{"formula": "KBi4F13", "sg": "I-4, no. 82", "case": "native F interstitial", "xc": "r2SCAN with HSE06 band edges", "transition level above valence band (0/-1) [eV]": 2.16, "transition level below conduction band (0/-1) [eV]": 4.45}
{"formula": "B82-Zr2Al(11-20) surface", "sg": "P63/mmc, no. 194", "case": "top layer Zr2Al, then Zr2Al", "xc": "DFT (r2SCAN)", "outer atoms move out from slab middle (Al) [Å]": -0.01}
{"formula": "Be2SnGeAs4", "sg": "I-4, no. 82", "case": "substitutional Li on the Be site, on the 2c site with fractional coordinates (0, 0.5, 0.25)", "xc": "r2SCAN with HSE06 band edges", "transition level above valence band (0/-1) [eV]": 0.03, "transition level below conduction band (0/-1) [eV]": 1.28}
{"formula": "SrCaTi2O6", "sg": "Pmc21", "case": "(100) surface, ending in O over Ti, from the bulk band edges", "xc": "hybrid DFT (HSE06)", "electron affinity [eV]": 3.6}
{"formula": "Cu2CdSnTe2S2", "sg": "Fmm2, no. 42", "case": "substitutional F on the Te site, optimal growth conditions for forming the defect", "xc": "r2SCAN+rVV10 with HSE06 band edges", "formation energy with Fermi level at valence band top (charge +1) [eV]": 0.74, "formation energy with Fermi level at valence band top (charge -1) [eV]": 1.20}
{"formula": "SrCa2SnTe4(111) surface", "sg": "P2/m, no. 10", "case": "top layer SrCa2SnTe4, then SrCa2SnTe4, from the bulk band edges", "xc": "hybrid DFT (HSE06)", "ionization potential [eV]": 4.7}
{"formula": "SmPt4In(110) surface", "sg": "F-43m, no. 216", "case": "top layer half a plane of Pt, then SmPt2In", "xc": "DFT (r2SCAN)", "work function [eV]": 4.2}
{"formula": "colusite Cu13Ge3MoS16(100) surface", "case": "top layer Cu4Ge (out of Cu7Ge), then 8 S, Cu6Ge2Mo, 8 S, Cu7Ge and 8 S and, on the other side, top layer 3 Cu (out of Cu7Ge), then 8 S", "xc": "DFT (r2SCAN)", "mean surface energy [J/m²]": 0.67, "mean tensile surface stress averaged over directions [N/m]": -0.3}
{"formula": "PdP2(110) surface", "sg": "C2/c, no. 15", "case": "top layer half a plane of Pd, then P, from the bulk band edges", "xc": "hybrid DFT (HSE06)", "ionization potential [eV]": 5.2}
{"formula": "TaMo2O6", "sg": "P42nm, no. 102", "xc": "r2SCAN+U", "energy above hull [meV/atom]": 16, "density [g/cm³]": 7.30, "formation energy with spin-orbit coupling [eV/atom]": -2.483}
{"formula": "Cs2O2", "sg": "Immm, no. 71", "case": "substitutional N on the O site", "xc": "r2SCAN+rVV10 with HSE06 band edges", "transition level above valence band (+1/0) [eV]": 0.72, "transition level below conduction band (+1/0) [eV]": 2.50, "transition level above valence band (0/-1) [eV]": 2.77, "transition level below conduction band (0/-1) [eV]": 0.46}
{"formula": "perovskite LaTmO3", "case": "interstitial H, optimal growth conditions for forming the defect", "xc": "r2SCAN with HSE06 band edges", "remark": "further charges may be stable", "formation energy with Fermi level in mid gap [eV]": 1.40}